{"formula": "gas-phase reaction SiHMe3 + HF → SiHMe2F + CH4", "xc": "ωB97M(2)//PBE0-D3(BJ)", "remark": "not checked against measurements; the barrier from the reactants' complex may be much higher", "ΔH^‡ at 298 K for one step, referenced to isolated reactants [kJ mol⁻¹]": 152.1}
{"formula": "gas-phase silylation reaction TiBr4 + SiH2Cl2 → Ti(SiHCl2)Br3 + HBr", "xc": "PBE0-D3(BJ)//ωB97X-D3(BJ)", "remark": "not checked against measurements", "enthalpy of activation at 298 K (singlet pathway, from separated reactants) [kJ mol⁻¹]": 170.9}
{"formula": "the gas-phase reaction TiCp(NMe2)3 + NH3 → Ti(NH2)(NMe2)3 + CpH", "xc": "ωB97M-V//PBE0-D3(BJ)", "remark": "not checked against measurements; the barrier from the reactants' complex may be much higher", "ΔH^‡ at 298 K for one step, referenced to isolated reactants [kJ mol⁻¹]": 125.4, "single-step activation free energy from separated reactants at 298 K and 1 bar [kJ mol⁻¹]": 165, "single-step activation free energy from separated reactants at 500 K and 1 bar [kJ mol⁻¹]": 195, "single-step activation free energy from separated reactants at 700 K and 1 bar [kJ mol⁻¹]": 224}
{"formula": "gas-phase reaction Si(NMe2)3(NiPr2) → SiH(NMe2)3 + iPrN=CMe2", "xc": "PBE0-D3(BJ)", "remark": "not checked against measurements", "enthalpy of activation, ΔH‡, at T = 298 K for one step [kJ mol⁻¹]": 300.7, "molar entropy of activation for one step at 298 K and 1 bar [J/(mol K)]": -12}
{"formula": "gas-phase reaction InH2(iBu) → InH3 + Me2C=CH2", "xc": "CCSD(T)//PBE0-D3(BJ)", "remark": "not checked against measurements", "enthalpy of activation, ΔH‡, at T = 298 K for one step [kJ mol⁻¹]": 127.1}
{"formula": "gas-phase reaction Al(OEt)3 + NH3 → Al(NH2)(OEt)2 + EtOH", "xc": "PBE0-D3(BJ)", "remark": "not checked against measurements; the saddle lies below the separated products; the reactants first form a complex; the barrier from the reactants' complex may be much higher", "ΔH^‡ at 298 K for one step, referenced to isolated reactants [kJ mol⁻¹]": -45.5, "entropic term ΔS‡ of the one-step barrier at 298 K and 1 bar, measured from separated reactants [J/(mol K)]": -162}
{"formula": "gas-phase reaction Ge2H6 → GeH(GeH3) + H2", "xc": "ωB97M(2)//PBE0-D3(BJ)", "remark": "the same calculation in ωB97M-V missed its lab check", "enthalpy of activation, ΔH‡, at T = 298 K for one step [kJ mol⁻¹]": 197.6}
{"formula": "gas-phase reaction InMe2(OiPr) → InMe2(OH) + propene", "xc": "ωB97M(2)//PBE0-D3(BJ)", "remark": "not checked against measurements", "enthalpy of activation, ΔH‡, at T = 298 K for one step [kJ mol⁻¹]": 253.0}
{"formula": "gas-phase reaction Ag(OMe) → AgH + HCHO", "xc": "ωB97M-V//PBE0-D3(BJ)", "remark": "not checked against measurements", "enthalpy of activation, ΔH‡, at T = 298 K for one step [kJ mol⁻¹]": 107.3, "ΔG‡ (298 K, 1 bar), one step [kJ mol⁻¹]": 107, "ΔG‡ (500 K, 1 bar), one step [kJ mol⁻¹]": 107, "ΔG‡ (700 K, 1 bar), one step [kJ mol⁻¹]": 107}
{"formula": "gas-phase reaction Y(OiPr)3 + H2O → Y(OH)(OiPr)2 + iPrOH", "xc": "CCSD(T)//PBE0-D3(BJ)", "remark": "not checked against measurements; the saddle lies below the separated products; the reactants first form a complex; the barrier from the reactants' complex may be much higher", "ΔH^‡ at 298 K for one step, referenced to isolated reactants [kJ mol⁻¹]": -81.4}
{"formula": "gas-phase protolysis TiCpCl3 + CH3OH → Ti(CH3O)CpCl2 + HCl", "xc": "PBE0-D3(BJ)//ωB97X-D3(BJ)", "remark": "the same calculation in ωB97M-V missed its lab check on activation energies", "enthalpy of activation at 298 K (singlet pathway, from separated reactants) [kJ mol⁻¹]": 28.1}
{"formula": "the gas-phase protolysis WH2Cp2 + HCOOH → WH2(HCOO)Cp + CpH", "xc": "PBE0-D3(BJ)//ωB97X-D3(BJ)", "remark": "the same calculation in ωB97M-V missed its lab check on activation energies; the saddle lies below the separated products", "enthalpy of activation at 298 K (singlet pathway, from separated reactants) [kJ mol⁻¹]": 127.0}
{"formula": "gas-phase reaction RhI3 + NH3 → RhI2(NH2) + HI", "xc": "r2SCAN-D4//PBE0-D3(BJ)", "remark": "not checked against measurements; the saddle lies below the separated products; the barrier from the reactants' complex may be much higher", "ΔH^‡ at 298 K for one step, referenced to isolated reactants [kJ mol⁻¹]": 59.3}
{"formula": "gas-phase reaction SiH3(vinyl) → SiH2 + C2H4", "xc": "ωB97M(2)//PBE0-D3(BJ)", "remark": "not checked against measurements", "enthalpy of activation, ΔH‡, at T = 298 K for one step [kJ mol⁻¹]": 285.7}
{"formula": "the gas-phase reaction Al(EtCp)Cl2 → AlHCl2 + cyclo[C(CHCH3)CHCHCHCH]", "xc": "CCSD(T)//PBE0-D3(BJ)", "remark": "the same calculation in ωB97M-V missed its lab check on main-group barriers; a bond opens before this saddle, over an unknown barrier", "ΔH‡ at 298 K for one step [kJ mol⁻¹]": 191.3}
{"formula": "gas-phase ligand exchange MoH2Cp2 + Al(CH3)2Cl → MoHCp2Cl + AlH(CH3)2", "xc": "PW6B95-D3(BJ)//ωB97X-D3(BJ)", "remark": "not checked against measurements; the saddle lies below the separated products", "enthalpy of activation at 298 K (singlet pathway, from separated reactants) [kJ mol⁻¹]": 77.9}